First-principles data

Sr2CaTe3 in P-3m1 was studied in r2SCAN + spin-orbit coupling, where its valence-band spin splitting Δv equals 0.00 meV, its α (VB spin splitting) equals 0.00 eV Å, its conduction-band spin splitting equals 0.00 meV and its spin-splitting strength α in the conduction band equals 0.00 eV Å.
FeNi2ZnN in P4/mmm was studied in DFT (r2SCAN), where its (ρλ)_max (worst transport axis) equals 22.5 ×10⁻¹⁶ Ω m².